We ran r²SCAN on PdHf₂(101) surface in I4/mmm (a half-occupied layer of Pd termination above Hf) and found that its surface energy is 2.11 J/m².
When the point defect P_{Si} in orthorhombic barium disilicide in Pnma (4c position, (x, y, z) = (0.2, 0.25, 0.47), growth chemical potentials minimizing the defect's E_form) is calculated with r2SCAN with HSE06 band edges (remark: further charges may be stable), the formation energy with Fermi level at valence band top (charge +1) is -0.04 eV.
We ran r²SCAN on a random alloy of CuGa0.625B0.375S2 in I-42d and found that its mean nearest neighbour distances (Ga–S) is 2.28 Å and its mean nearest neighbour distances (B–S) is 1.98 Å.
When the point defect Sb_{Sn} in SnCd₂GeP₄ in I4̄ is calculated with r2SCAN with HSE06 band edges, the transition level above valence band (+1/0) is 1.26 eV and the transition level below conduction band (+1/0) is 0.13 eV.